Calculated properties

* amorphous In-Ga oxide (In:Ga = 3:1), Ga atom (bonded to 4 O; 3.20 Å from the defect) at interstitial H (charge -1; as a hydroxyl; nearest metals In at 2.6 Å, In at 2.6 Å, In at 3.2 Å, Ga at 3.2 Å and In at 3.3 Å): LAK on r2SCAN geometries (remark: such values missed their lab check; a learned potential made the glass; it may ionize in a larger cell; metals trap two of the electrons, and in HSE06 such forms are almost never as stable as charge +1) NQCC C_Q for Ga-71 20.4 MHz
* gaseous Rh(CO)(NO), name: carbonyl(nitrosyl)rhodium: ωB97M-V//ωB97X-D3(BJ) (remark: not checked against measurements; the double hybrid and the other functionals disagree; spin-contaminated) adiabatic EA 1.16 eV